DFT results

the Hf-Mn-In compound Hf$_{3}$Mn$_{2}$In in Cmmm (lattice parameters set to Hf$_{3}$Ti$_{2}$In values) was studied in DFT-HSE06, where its density of states within about 0.2 eV of the Fermi level equals 0.574 states/eV per atom, its spin polarisation near the Fermi level equals -16.00 % and its largest spin moment on one atom equals 4.346 μB.
BaSrAg$_{2}$Sb$_{2}$ (barium strontium silver antimonide) in P$\bar{3}$m1 was studied in PET-OMAD-S (machine-learned potential), where its formation energy equals -0.76 eV per atom.
Ti$_{4}$P$_{5}$ (titanium phosphide) in I4/m was studied in AM05, where its density of states within about 0.2 eV of the Fermi level equals 0.407 states/eV per atom.
Within DFT-HSE06, Cd$_{2}$KCsSPo$_{2}$ in Cm ((001)-plane biaxial strain: +2.4%) (remark: without LO-TO splitting) is found to have a highest zone-center phonon frequency of 293 cm⁻¹.
Sc$_{2}$PbSnO$_{6}$ (scandium lead tin oxide) in R3 ((0001)-plane biaxial strain: +3%, cell clamped out of plane) was studied in DD-r²SCANH, where its computed band gap equals 4.12 eV.
TiNi$_{2}$Si (titanium nickel silicide) in P6$_{3}$/mmc (lattice parameters set to ScNi$_{2}$Si values) was studied in DFT-PBEsol, where its resistivity at 300 K equals 51.0 μΩ cm.
BaAuZn3 in I4mm was studied in DFT-PBEsol (remark: without LO-TO splitting), where its highest zone-center phonon frequency equals 160 cm⁻¹.
NaMg3ZnPAs2 in Pmm2, No. 25 was studied in DFT (LDA), where its volume equals 21.3 Å³ per atom.
Within r²SCAN-L, the Cs-Rb-Cd-Bi compound CsRbCd$_{2}$Bi$_{2}$ in P4mm (lattice parameters set to CsRbMg$_{2}$Bi$_{2}$ values) is found to have a computed band gap of 0.00 eV.
Within DD-RSH-CAM, AgBF$_{4}$ in Cmcm (lattice parameters set to NaBF$_{4}$ values) is found to have a computed smallest direct gap of 9.561 eV.
Al$_{2}$Ga$_{2}$P$_{3}$As in P3m1 was studied in PET-OMat-S (machine-learned potential), where its formation energy equals -0.49 eV per atom.
InAlMo$_{2}$O$_{8}$ (indium aluminum molybdenum oxide) in P$\bar{3}$m1 was studied in DFT (LDA), where its mean electronic relative permittivity equals 3.643, its long-wavelength refractive index (mean over directions) equals 1.909 and its birefringence (extraordinary less ordinary index) equals -0.087.